Within HSE06 ΔSCF on r2SCAN+rVV10 geometries, a surface Hf atom (bonded to 6 O, and to N of the adsorbate; 1.5 Å below the adsorbate-free surface's top heavy atom) beside the adsorbed product of the step O-H* + Ta(NMe2)5 → O-Ta(NMe2)4* + HNMe2 on hydroxylated monoclinic HfO₂ (1̄11) facet with 2.3 terminal OH and 2.3 μ-OH groups per nm² (adsorbate coverage of 0.76 per nm²) (remark: its lab check passed, but had no case like this; its calibration, in a metal, may not carry over; the product may have lower forms; less sure for a transition metal in a compound) is found to have a Hf 4f7/2 BE (vs. E_vac of the adsorbate-free surface, one-point calibration to experiment) of 21.34 eV.